* porous organosilicate glass (SiCOH) with two methyl groups to three Si (modelled as Si27C18O45H54), reaction Si-O + H2 → Si-H + H-O of one molecule with one Si-O bond, at one 1.64 Å bond picked for a low transition state and for a low product, with the attacked Si bonded to 3 O and 1 C, and the leaving O to 2 Si at an angle of 128° to the bond, with the molecule beside it, before it reacts: r2SCAN+rVV10 (remark: the glass is a bond-switching model) Bader charge on the attacked Si atom 3.14 e, AIM charge on the departing oxygen atom -1.64 e, Bader charge on the attacking H atom of the molecule -0.02 e, net Bader charge on the transferring H 0.02 e
* amorphous Ta2O5 surface with an OH density of 4.7 nm⁻², reaction [C2H3O2]* + MoCl5 → Cl* + [C2H3O2]MoCl4* at a full inhibitor layer of acetic acid (bound by AcOH + OH* → C2H3O2* + H2O; 3.9 per nm²), less one molecule per cell,, A = 1.27 nm² per cell: r2SCAN+rVV10 (remark: not checked against measurements; in the adsorbed product the ligand only bridges to the surface; one patch of a glass that a learned potential made; other bonds change too; the slab has a lower form) reaction energy from the separated reactants to the adsorbed products -1.46 eV
* an O vacancy with 2 N in place of 2 O beside it near the interface of amorphous Al2O3 on amorphous InGa3Zn2O8, 0.3 Å into the amorphous InGa3Zn2O8 from interface 1: HISS (remark: one site in one model; one charge is only metastable; the same calculation in HSE06 missed its lab check) trap energy E_T − E_V for the 0/-1 transition, with respect to the a-InGa3Zn2O8 valence band 4.46 eV, trap energy E_T − E_V for the 0/-2 transition, with respect to the a-InGa3Zn2O8 valence band 4.18 eV, trap energy E_T − E_V for the -1/-2 transition, with respect to the a-InGa3Zn2O8 valence band 3.89 eV
* wurtzite AlN with Sc on 8.33% of the cation sites, (0001) film at -3% biaxial strain, one quasi-random Al44Sc4N48 cell, lowest unconstrained path found for polarization reversal in 48 formula units: PBEsol (remark: not checked against measurements) polarization reversal barrier 90.2 meV per formula unit
* bare Ge(001) slab with the (2×1) reconstruction, band of the antisymmetric Si-H stretch of SiH3 bonded to Si (one mode per cell) at the reacting site after the step Si2H6(g) → Si2H5* + H* (at neighbouring atoms of two dimers in one row (bare Ge and bare Ge)), in-plane cell area of 2.6 nm²: PBEsol (remark: not checked against measurements; the product may have lower forms; rough, from few k-points) in-plane infrared intensity I_x + I_y per cell 19 km/mol
* gaseous Ti(NCO)(OMe)3, name: (isocyanato)trimethoxotitanium: binary-encounter-Bethe (BEB) theory on Hartree-Fock orbitals with an ωB97M-V threshold (remark: not checked against measurements; Hartree-Fock's electronic state may differ from DFT's) peak electron-impact TICS 19.5 Å², electron impact energy at maximum σ_ion 90 eV
* O at the (11-21)[1-100] symmetric tilt grain boundary of hcp Ru, one impurity atom per 0.84 nm²: RPBE (remark: only its sign in r2SCAN was checked against measurements) Rice-Wang change in work of separation per solute atom, solute left in its as-cleaved position (negative if embrittling) -3.67 eV
* amorphous indium gallium zinc oxide with an atomic ratio of In:Ga:Zn = 3:1:1, O atom (bonded to 2 In and 2 Ga; 2.57 Å from the defect) at an O vacancy (charge +2; the missing O was bonded to 4 In; nearest metals In at 2.4 Å, Ga at 2.4 Å, In at 2.6 Å, In at 2.7 Å and In at 2.7 Å): LAK on r2SCAN geometries (remark: such values missed their lab check; a learned potential made the glass; the structure isn't a minimum in HSE06) ¹⁷O quadrupolar coupling constant C_Q 2.57 MHz
* amorphous Ga-Zn oxide (Ga:Zn = 1:2), O atom (bonded to 2 Ga and 2 Zn; 3.71 Å from the defect) at an O vacancy (charge +2; the missing O was bonded to 4 Zn; nearest metals Zn at 2.2 Å, Zn at 2.6 Å, Zn at 3.0 Å, Ga at 3.1 Å and Zn at 3.2 Å): LAK on r2SCAN geometries (remark: such values missed their lab check; a learned potential made the glass) ¹⁷O quadrupolar coupling constant C_Q 1.81 MHz
* bixbyite indium oxide, Au_In, defect charge +2, at the In position coordinated by 6 oxygen atoms at 2.18 Å: r²SCAN (remark: such values missed their lab check, which had only other elements) initial-state In 3d core-level binding-energy shift relative to the perfect crystal, averaged over 6 atoms 3.4 Å from the defect center 0.78 eV, initial-state In 3d core-level binding-energy shift relative to the perfect crystal, averaged over 3 atoms 3.9 Å from the defect center 0.72 eV
* gaseous Cu(guan)2, guan: N,N'-diisopropyl-2-dimethylamidoguanidinato: ωB97M-V//PBE0-D3(BJ) ground-state spin multiplicity 2
* the reaction Al(CH3)3I* → Al(CH3)2I* + CH3* on Al-terminated Al3Ti(110): optB88-vdW//rev-vdW-DF2 (remark: this method puts whole depositions too far uphill; an adsorbate has partly split) ΔE_r (each adsorbed species calculated separately) -0.28 eV